Computed values

We ran r²SCAN+rVV10 on Pb(SCN)2 in C2/c and found that its formation energy is 0.04 eV per atom. Measurements on it find a formation enthalpy of 27.5 kcal/mol (298 K).